{"compound": "gaseous MoOCp(CO)(NO)", "method": "ωB97X-D3(BJ)", "dipole moment [D]": 4.87}
{"compound": "an In dangling bond (backed by two As and one O) near the interface of Al2O3 on In-terminated InAs(001)", "system": "0.7 Å into the InAs from interface 2, the lower cation-terminated (001) face of InAs against Al2O3, total charge 0, reaction: In• + H2O → In-OH + H", "method": "RPBE", "remark": "one path at one site in one model; the released atom ends up bonded, not free; the products have a lower arrangement; not checked against measurements", "reverse barrier [eV]": 0.06}
{"compound": "(Ca, W)-codoped t-ZrO2 (P42/nmc) with dopants on 3.12% and 3.12% of cation sites, respectively", "system": "zero pressure, one Zr30CaWO64 SQS", "method": "hybrid DFT (HSE06)", "remark": "the same calculation in r2SCAN+rVV10 missed its lab check", "mean static permittivity (at fixed strain)": 58.8, "lowest principal static permittivity (at fixed strain)": 20.3, "middle principal static permittivity (at fixed strain)": 58.8, "highest principal static permittivity (at fixed strain)": 97.3}
{"compound": "amorphous In-Ga mixed oxide with a molar In-to-Ga ratio of 1:1", "system": "Ga atom (neighbours O at 1.87, 1.88, 1.88, 1.93 and 2.11 Å; nearest metal Ga at 3.12 Å; 5.09 Å from the defect) at an O vacancy with one H 3.4 Å away (charge 0; as H on metal; the missing O was bonded to 3 In and 1 Ga; the metals nearest to the vacant site are In at 1.6 Å, Ga at 2.2 Å, In at 2.3 Å, In at 3.3 Å and Ga at 3.6 Å)", "method": "HSE06 on r2SCAN geometries", "remark": "not checked against measurements; a learned potential made the glass; this method's Ga and In couplings were 30 to 70% too small in two measured radicals; the isotropic part lacks core polarization; this form is never the stable one in HSE06", "isotropic ⁶⁹Ga hyperfine coupling [MHz]": 25.2, "principal ⁶⁹Ga hyperfine value (smallest in size) [MHz]": 23.3, "principal ⁶⁹Ga hyperfine value (middle in size) [MHz]": 23.6, "principal ⁶⁹Ga hyperfine value (largest in size) [MHz]": 28.7}
{"compound": "rearranged form of fluorinated β-Ga2O3(010), with terminal F and bridging F", "system": "recoil ejection of F from the surface, primary knock-on atom F, 0.31 Å deeper than the outermost atom, 2 F–Ga bonds to the slab, directed along the normal toward vacuum, 1.37 nm² cell, 0 K", "method": "RPBE on r2SCAN geometries", "remark": "not checked against measurements", "frozen-atom removal energy (to take neutral F far away with every atom frozen) [eV]": 5.69}
{"compound": "amorphous In-Zn mixed oxide with a molar In-to-Zn ratio of 1:2", "system": "O atom (neighbours Zn at 1.86 Å (which has 3 O), Zn at 1.90 Å (4 O), Zn at 1.94 Å (4 O); 3.28 Å from the defect) at an O vacancy (charge 0; the missing O was bonded to 1 In and 3 Zn; nearest metals In at 1.3 Å, Zn at 1.7 Å, Zn at 2.4 Å, Zn at 2.6 Å and Zn at 3.5 Å), broadened by 1 eV, energy scale aligned to the experimental peak of ZnO", "method": "r2SCAN with half a core hole", "remark": "not checked against measurements; a learned potential made the glass", "peak cross-section of the O K-edge absorption (1st of 2 peaks) [Mb]": 0.42, "peak cross-section of the O K-edge absorption (2nd of 2 peaks) [Mb]": 1.27}
{"compound": "aluminum nitride", "system": "complex formed by a Si substitutional on Al and an Al monovacancy (SiAl–VAl), charge 0, spin 1, about C1 symmetry, nucleus: Al with 4 N at 1.86 to 1.92 Å, 5.03 Å from the atom with the most spin", "method": "PBEsol on HSE06 geometries", "quadrupole coupling eQVzz/h of ²⁷Al [MHz]": -4.11, "net spin on the atom (in its Voronoi cell) [electrons]": 0.002}
{"compound": "monoclinic HfO2(-111) hydroxylated to 2.3 bridged and 2.3 terminal OH groups/nm²", "system": "C atom (in C4H12N2Sn; bonded to 3 H and N; one of 4 alike) of the adsorbed product of the step O-H* + O-Sn(NMe2)3* → (O)2Sn(NMe2)2* + HNMe2 (earlier: Sn(NMe2)4 binds at O-H and loses NMe2 as HNMe2), coverage 0.76 × 10¹⁴ cm⁻²", "method": "HSE06 ΔSCF on r2SCAN+rVV10 geometries", "remark": "its lab check passed, but had no case like this; the product may have lower forms", "core-level C 1s binding energy (from the vacuum level of the adsorbate-free surface, calibrated to one measured line) [eV]": 290.63}
{"compound": "0.25 ML O(fcc)/Ir(111)-(2×2)", "system": "C atom (bonded to N and 3 C) of intact adsorbed tBuNH2, coverage 0.98 × 10¹⁴ cm⁻²", "method": "PBEsol ΔSCF on r2SCAN+rVV10 geometries", "remark": "not checked against measurements", "core-level C 1s binding-energy shift (relative to C bonded to N and 3 C in gaseous tBuNH2, after adding the adsorbate-free surface's work function) [eV]": 0.03}
{"compound": "bare (0001)-oriented cobalt surface", "system": "ordered monolayer of the phosphonic acid C10H6F17O3P (R-PO(OH)2 → RPO3H* + ½ H2, R = 1H,1H,2H,2H-perfluorodecyl), packing density 3.81 molecules/nm², 2 per supercell", "method": "rev-vdW-DF2", "remark": "this kind of calculation missed its lab check; such tilts were far too large", "mean tilt of the tails from the surface normal [degrees]": 24}
{"compound": "OH-terminated amorphous SiO2 (4.1 OH nm⁻²)", "system": "band of the Si-O stretch of O bonded to Hf and Si (mixed with the bend of OH bonded to Si; 2 modes per cell) at the reacting site before the step O-H* + O-Hf(NEtMe)3* → (O)2Hf(NEtMe)2* + HNEtMe (earlier: Hf(NEtMe)4 binds at O-H and loses NEtMe as HNEtMe), lateral cell size 1.5 nm²", "method": "DFT (PBEsol)", "remark": "not checked against measurements; one small patch, and a learned potential made the glass; rough, from few k-points", "infrared intensity (per cell, summed over both in-plane directions) [km/mol]": 310}
{"compound": "Cu2O", "space_group": "Pn-3m", "system": "C on Cu's site", "method": "DFT (r2SCAN)", "distance from the C atom to its nearest neighbour, O (charge -1) [Å]": 1.23, "displacement of the C atom from the lattice site (charge -1) [Å]": 0.39}
{"compound": "HfZrO4", "space_group": "Pc", "system": "La on Hf's site next to Ti on Hf's site, an ordered alloy, in its lowest form at each charge", "method": "DD-r2SCAN", "remark": "not checked against measurements", "lowest principal value of the elastic dipole (positive if it expands the crystal) (charge -1, Fermi level at the valence band top) [eV]": 11.5, "middle principal value of the elastic dipole (positive if it expands the crystal) (charge -1, Fermi level at the valence band top) [eV]": 14.0, "highest principal value of the elastic dipole (positive if it expands the crystal) (charge -1, Fermi level at the valence band top) [eV]": 23.4}
{"compound": "dissociation step *CH2C → *CH2 + *C on the Al-terminated (10-11) facet of Ni2Al3", "method": "r2SCAN+rVV10//rev-vdW-DF2", "remark": "not checked against measurements", "reaction energy (each species adsorbed separately) [eV]": -0.45}
{"compound": "gaseous Ti(NEtMe)4", "system": "name: tetrakis(ethylmethylamido)titanium", "method": "binary-encounter-Bethe (BEB) theory on G0W0 levels//ωB97X-D3(BJ)", "remark": "not checked against measurements", "total electron-impact ionization cross section at 50 eV [Å²]": 49.6, "total electron-impact ionization cross section at 70 eV [Å²]": 52.2, "total electron-impact ionization cross section at 100 eV [Å²]": 50.6, "total electron-impact ionization cross section at 200 eV [Å²]": 39.9, "total electron-impact ionization cross section at 500 eV [Å²]": 23.3, "total electron-impact ionization cross section at 1000 eV [Å²]": 14.1}
{"compound": "gallium(III) nitride", "system": "complex formed by a Li substitutional on Ga and interstitial H (Li_Ga–H_i), charge +1, spin 1, about Cs symmetry, nucleus: Li with 4 N at 1.91 to 2.25 Å, 1 H at 2.01 Å and 3 Ga at 2.55 to 2.59 Å, part of the defect, 2.05 Å from the atom with the most spin", "method": "hybrid DFT (HSE06)", "principal ⁷Li hyperfine value (smallest in size) [MHz]": 4.65, "principal ⁷Li hyperfine value (middle in size) [MHz]": 8.56, "principal ⁷Li hyperfine value (largest in size) [MHz]": 13.4}
{"compound": "Ga adatom on free-standing 1L 1H-WS2 with one top-face S atom exchanged for O", "method": "HSE06+rVV10 on r2SCAN+rVV10 geometries", "remark": "not checked against measurements", "barrier to pass through the sheet from where it lands (from above) [eV]": 5.74, "barrier to pass through the sheet from where it lands (from below) [eV]": 5.35}
{"compound": "orthorhombic tantalum(V) nitride", "system": "K substitutional on Ta (KTa), Wyckoff position 8f, coordinated by 6 N at 2.09 Å on average", "method": "r2SCAN with HSE06 band edges", "remark": "a lower state may be missing", "lowest stable charge [e]": -4}
{"compound": "freestanding Hf0.5Zr0.5O2 membrane with (001) faces and 6 cation layers, derived from the monoclinic P21/c polymorph", "system": "Hf and Zr in alternate planes, 2×1 cell, bare, doped with 1 Ta for Hf and 1 N for O per 53 Å² cell, dopants in the middle layers", "method": "r2SCAN+rVV10", "remark": "not checked against measurements", "mean effective coordination number of Ta": 6.2, "mean bond length of Ta [Å]": 2.049, "mean Bader charge of Ta [e]": 2.87, "mean number of cations bound to N": 4, "mean bond length of N [Å]": 2.160, "mean Bader charge of N [e]": -1.63}
{"compound": "silicon", "system": "complex formed by Au on a lattice site and interstitial C (Au_Si–C_i), total spin moment of 1 μB in the 0 charge state and 0 μB in the -1 charge state", "method": "DFT (r2SCAN)", "remark": "the spin is unsure; the same atoms are lower as another defect; may be a broken-symmetry spin state", "mass-weighted displacement ΔQ between the charge states (0/-1) [amu^½ Å]": 1.07, "largest displacement of an atom between the charge states (0/-1) [Å]": 0.07}
{"compound": "hydroxylated hexagonal La2O3(0001) (10.0 OH/nm²)", "system": "C atom (in C4H13N2OTi; bonded to 3 H and N; one of 4 alike) of the adsorbed product of the step O-Ti(NMe2)3* + H2O → O-Ti(NMe2)2(OH)* + HNMe2 (earlier: Ti(NMe2)4 binds at O-H and loses NMe2 as HNMe2), coverage 0.83 × 10¹⁴ cm⁻²", "method": "HSE06 ΔSCF on r2SCAN+rVV10 geometries", "remark": "its lab check passed, but had no case like this; one of several forms of this termination; the surface is metastable, as it has a lower form; the product may have lower forms; a little less sure, as it converged slowly", "core-level C 1s binding energy (from the vacuum level of the adsorbate-free surface, calibrated to one measured line) [eV]": 289.46}
{"compound": "gaseous SnOCl2", "system": "name: dichlorooxotin", "method": "G0W0@ωB97X-D3(BJ)//ωB97X-D3(BJ)", "remark": "not checked against measurements", "binding energy of occupied level 2 (counted from the highest, with levels of like energy grouped) [eV]": 12.1, "binding energy of occupied level 3 (counted from the highest, with levels of like energy grouped) [eV]": 12.7, "binding energy of occupied level 4 (counted from the highest, with levels of like energy grouped) [eV]": 12.9, "binding energy of occupied level 5 (counted from the highest, with levels of like energy grouped) [eV]": 13.5, "binding energy of occupied level 6 (counted from the highest, with levels of like energy grouped) [eV]": 13.5, "binding energy of occupied level 7 (counted from the highest, with levels of like energy grouped) [eV]": 14.4}
{"compound": "Si0.5Ge0.5(100), with OH on each dimer's Si and H on its Ge, on alternate sides of the row", "system": "surface Si atom (bonded to 3 Ge, and to F of the adsorbate; 2.7 Å below the adsorbate-free surface's top heavy atom) beside reacted ClF3 (split into Cl (on Si) and 3 × F (on Si)), coverage 0.82 per nm²", "method": "HSE06 ΔSCF on r2SCAN+rVV10 geometries", "remark": "one random arrangement of the alloy; other products may be lower", "core-level Si 2p3/2 binding energy (from the vacuum level of the adsorbate-free surface, calibrated to one measured line) [eV]": 104.82, "core-level Si 2p3/2 binding-energy shift (relative to the substrate's own line) [eV]": 1.08}
{"compound": "monoclinic zirconium dioxide", "system": "complex formed by a Ga substitutional on Zr and a Ti substitutional on Zr (GaZr–TiZr), charge 0, spin 1/2, about C1 symmetry, nucleus: Ti with 7 O at 1.85 to 2.48 Å, part of the defect, 1.96 Å from the atom with the most spin", "method": "DD-PBE0 on HSE06 geometries", "remark": "not checked against measurements; a lower, rearranged state exists", "quadrupole coupling eQVzz/h of ⁴⁷Ti [MHz]": 24.2}